DFT results

ordered Ga₀.₄Al₀.₆P [#160] was studied in PET-MAD-S 1.6 (machine-learned potential), where its volume equals 20 Å³ per atom.